Computed values

compound; space group; case; theory; result
Se4 Ti5; I4/m, no. 87; (110) surface, 13.6 Å thin film; PBEsol; work function 3.61 eV
Co9 Nb2 Ta1; R3̄m, no. 166; (0001) surface, 6.2 Å thin film; PBEsol; net magnetic moment 0.57 μB/atom